Computed values

monoclinic CoTeI in P21/m, 2D slab, 1 ML / DFT-HSE06 / calculated lowest direct bandgap 1.808 eV
UIr2Si2 in I4/mmm / DFT (LDA) / average DOS within approximately ±0.4 eV of the Fermi level 1.489 states/eV per atom / maximum site-projected spin moment 1.504 μ_B; vs measured: UIr2Si2 (CaBe2Ge2 type, P4/nmm): ordered moment = 0.1 μB (for U, neutron diffraction)
B4CuLi6O10 in P1, no. 1, neutral Cu antisite on the B site (site 2 of 4), 42 atoms per supercell, pure elements as reference / DFT-HSE06 (remark: doubtful: it includes the strain energy of another functional's geometry) / E_form 6.80 eV
monoclinic Zr3Ir2NiZn2Ga in Cm / DFT-r2SCAN / average DOS within approximately ±0.4 eV of the Fermi level 0.615 states/eV per atom
orthorhombic Ag3BiTe4 in Pmn21, (010) surface plane, thickness t = 15.5 Å / DFT-PBEsol / E_vac − E_F 4.88 eV
monoclinic Pb2FeBiO6 in C2/m, (010) surface plane, thickness t = 11.3 Å / DFT (LDA) (remark: not the ground state; doubtful: it includes the strain energy of another functional's geometry) / E_surf 0.86 J/m^2
orthorhombic In3Ga2P3Sb2 in F222 / DFT-PBEsol (remark: doubtful: it relaxed to a cell whose proportions differ from the given one's by over 8%) / V/N 26.6 A^3/atom
rhombohedral Ba2AuP in R3m, (11-20) surface plane, thickness t = 11.4 Å / r²SCAN+SOC (remark: doubtful: it includes the strain energy of another functional's geometry) / E_surf 0.40 J/m^2
Ti2Mo2Ru in I4/mmm, (110) surface, 4.4 Å film / r²SCAN+D3(BJ)-ATM / E_surf 2.91 J/m^2
Rb2KRhCl6 in P-3m1 / DFT-HSE06 (remark: doubtful) / m_e* 1.51 m₀
hexagonal Pt2B in P63/mmc, substitutional Pb on the Pt site (Pb_Pt), substituted fraction x = 1/16 / DFT-PBEsol / average DOS within approximately ±0.4 eV of the Fermi level 0.415 states/eV per atom
tetragonal In2B2PSb3 in P-4m2 / PET-OMAD-S (machine-learned potential) / V/N 23.2 A^3/atom
tetragonal IrRh2Pt in P4/mmm / DFT-PBEsol (remark: without LO-TO splitting) / highest-frequency Γ mode without LO–TO splitting 229 1/cm
orthorhombic Ga2Al5N7 in Imm2 / DFT-HSE06 / calculated maximum gap around the Fermi energy 4.355 eV / calculated electronic gap between occupied and empty levels 4.355 eV
L10 AuCu in P4/mmm, substitutional Sb on the Au site (Sb_Au), substituted fraction x = 1/16 / PET-OMat-S (machine-learned potential) / substitution energy 0.54 eV
CaAlSiH in P3m1, (11-20) surface, 4.1 Å film / HSE12 / ionisation energy 4.24 eV
triclinic NaBH3 in P-1, neutral B-site vacancy (V_B), 60-atom cell, μ_i = μ_i(pure element) / DFT-r2SCAN / E_form 2.76 eV
rhombohedral Co2Pd3Ni2 in R3m, (11-20) surface plane, thickness t = 5.2 Å / DFT-PBEsol / E_vac − E_F 4.71 eV
Pt in Fm-3m, Si substituting for Pt, 1 in 27 / r²SCAN+SOC (remark: doubtful) / substitution energy -1.14 eV
hexagonal PtPd in P-6m2 / EAM (force field) / V/N 14.9 A^3/atom
orthorhombic Ga2Te5 in Cmc21 / rVV10 / formation energy from the elements -0.21 eV per atom
orthorhombic TaWSe4 in Pmma / DFT-HSE06 / average DOS within approximately ±0.4 eV of the Fermi level 0.328 states/eV per atom
Ti3Se4 in C2/m, (110) surface, 10.0 Å film / optB88-vdW / average DOS within approximately ±0.2 eV of the Fermi level 0.719 states/eV per atom
monoclinic SrCaI4 in P2/m, substitutional Te on the I site (Te_I) (next to 1 Ca and 2 Sr), substituted fraction x = 1/16 / DFT (LDA) / substitution energy 3.00 eV
orthorhombic MgHgTe2 in Pmn21, substitutional Cd on the Hg site (Cd_Hg), substituted fraction x = 1/8 / DFT-HSE06 / calculated maximum gap around the Fermi energy 1.481 eV / calculated electronic gap between occupied and empty levels 1.481 eV
trigonal SrTa2O6 in P-31m / HSE06+BSE / E_b (lowest direct exciton) 1.124 eV / photon energy of the first optically allowed exciton resonance 4.955 eV / RI at 589 nm (incl. excitons) 2.099
tetragonal Ti2NbSb in P4/mmm, (110) surface plane, thickness t = 12.2 Å / DFT-HSE06 / average DOS within approximately ±0.2 eV of the Fermi level 0.575 states/eV per atom
orthorhombic AuAlS2 in Ibam, substitutional Si on the Al site (Si_Al), substituted fraction x = 1/8 / HSE06+D3(BJ) (remark: doubtful: it includes the strain energy of another functional's geometry) / substitution energy 3.19 eV
orthorhombic SiSe2 / r²SCAN+D3(BJ) / calculated energy band gap 2.05 eV; vs measured: SiSe2 (phase not stated): band gap = 2.4 eV
orthorhombic TaPt2 in Cmcm, (001) surface plane, thickness t = 9.5 Å / PET-MAD-S 1.6 (machine-learned potential) / E_surf 1.88 J/m^2
orthorhombic PtSnS in Pca21, neutral Pt-site vacancy (V_Pt), supercell size: 24 atoms / DD-RSH-CAM / calculated electronic gap between occupied and empty levels 0.139 eV
α-cristobalite GeO2 in P41212 / DFT (LDA) / calculated energy band gap 3.35 eV; vs measured: GeO2 (rutile, P42/mnm): band gap = 4.68 eV